Calculated properties

[HSE03] willemite-II Si3N4: calculated energy band gap = 5.26 eV [experiment: Si3N4 (amorphous): band gap = 5.0 eV (298 K)]